Simulation summary

a Si dangling bond (backed by three C) with added SH near the interface of nitrided SiO2 on the polar faces of 4H-SiC, 0.7 Å into the 4H-SiC from interface 1, the Si face, (0001), of 4H-SiC against nitrided SiO2 / r2SCAN (remark: one site in one model; the site was built around H, so may be tight; a lower structure may be missing; its depth differs with its charge; not checked against measurements) / passivation reaction energy (negative if exothermic) exchanging atoms with orthorhombic S8 and H2 molecules (Fermi level at mid-gap of 4H-SiC) -1.86 eV / ΔE$_{pass}$ for H$_2$S → 1/2 H$_2$ passivation (exothermic < 0), E$_F$ at midgap of 4H-SiC -1.58 eV